First-principles data

Q: What does RPBE ΔSCF on r²SCAN+rVV10 geometries give for a surface Ti atom (bonded to 7 Si, and to N of the adsorbate; 0.2 Å above the adsorbate-free surface's top heavy atom; one of 2 alike) beside intact adsorbed Ta(NtBu)(NEt2)3 on clean C54-TiSi2(001) (areal coverage of 0.64 per square nanometer) (remark: its lab check passed, but had no case like this; the thin slab distorts; the surface is metastable, as it has a lower form; partly dissociated, with a bond stretched by over 18%; its calibration, in a metal, may not carry over; at best metastable, as a reacted form is lower; a bond of the surface opens)?
A: The core-level Ti 2p3/2 binding energy (from the Fermi level, calibrated to one measured line) is 454.07 eV.

Q: What does HSE06 on r²SCAN geometries give for an In atom (neighbours O at 2.05, 2.22, 2.24, 2.38 and 2.42 Å; H at 1.80 Å; nearest metal Zn at 2.86 Å; 1.8 Å from the defect) at interstitial H (charge -1; as H on metal; nearest metals In at 1.8 Å, Ga at 2.4 Å, Ga at 2.9 Å, In at 2.9 Å and Zn at 3.0 Å) in amorphous multicomponent oxide with In, Ga and Zn cations in a mole ratio of 3:2:1 (remark: such values missed their lab check, which had only other elements; a learned potential made the glass; usually not the lowest form at this charge)?
A: The quadrupole coupling C_Q of ¹¹⁵In is -468 MHz and the field-gradient asymmetry η is 0.42.

Task: estimate the RPBE result for indium arsenide in F-43m, cubic ([210] tensile deformation with full transverse and shear relaxation).
Answer: true tensile stress (at 30% tensile strain) 8.24 GPa

Task: estimate the PBEsol ΔSCF on HSE06 geometries result for an O atom (bonded to 1 Al at 1.77 Å, 1 Ga at 1.94 Å and 1 In at 2.19 Å; 2.3 Å from the defect's centre; 0.2 Å into the amorphous InGaZnO4 from the interface) at an O vacancy (charge 0; 0.2 Å into the amorphous InGaZnO4 from the interface) in a stack of amorphous Al2O3 film on amorphous InGaZnO4 (remark: atoms' shifts narrowly missed their lab check; one small model of the interface).
Answer: core-level O 1s binding-energy shift (relative to the same atom without the defect) -0.12 eV, initial-state part of the O 1s shift (relative to the same atom without the defect) 0.00 eV and final-state (screening) part of the O 1s shift (relative to the same atom without the defect) -0.12 eV

Q: What does DFT-HSE06 give for an O vacancy with 2 N in place of 2 O beside it near the interface of monoclinic HfO2(001) on amorphous SiO2 (0.2 Å from interface 1 in m-HfO2) (remark: one site in one model; the defect moves or rebonds away from this site; this method missed its lab check)?
A: The isotropic Si-29 hyperfine coupling of the atom with the most spin (charge state -1) is -295.6 MHz.

Task: estimate the r²SCAN with half a core hole result for an O atom (of a hydroxyl; neighbours Ga at 1.91 Å (which has 4 O), In at 2.29 Å (6 O), In at 2.33 Å (6 O); H at 0.991 Å; 0.99 Å from the defect) at interstitial H (charge +1; as a hydroxyl; nearest metals Ga at 2.4 Å, Ga at 2.5 Å, In at 2.5 Å, Ga at 2.6 Å and In at 2.8 Å) in amorphous In-Ga oxide (In:Ga = 1:2) (1 eV broadening, energy scale calibrated to ZnO's measured peak) (remark: such values missed their lab check; a learned potential made the glass).
Answer: onset of the O K-edge absorption (where the cross-section reaches 0.25 Mb) 533.93 eV, centroid of the O K-edge absorption (over 528 to 548 eV) 540.49 eV, peak energy of the O K-edge absorption (1st of 2 peaks) 535.6 eV and peak energy of the O K-edge absorption (2nd of 2 peaks) 539.8 eV

Task: estimate the DFT-PBEsol result for indium phosphide in P63mc, hexagonal (hexagonal wurtzite, shear plane (0001), shear direction [2-1-10], cell otherwise free to deform).
Answer: true shear stress (at 21% shear strain) 4.51 GPa, true shear stress (at 24.5% shear strain) 4.85 GPa, true shear stress (at 28% shear strain) 4.98 GPa, true shear stress (at 29.8% shear strain) 4.93 GPa and true shear stress (at 31.5% shear strain) 4.76 GPa

Task: estimate the DFT-HSE06 result for C on Zn's site in MgZn7Se8 in F-43m (an ordered alloy, on the 24g site with 4 Se neighbours at a mean 2.46 Å) (remark: the host's gap may be too narrow).
Answer: transition level above valence band (+2/+1) 0.86 eV, transition level below conduction band (+2/+1) 1.64 eV, transition level above valence band (+1/0) 1.56 eV, transition level below conduction band (+1/0) 0.93 eV, transition level above valence band (0/-1) 1.85 eV and transition level below conduction band (0/-1) 0.64 eV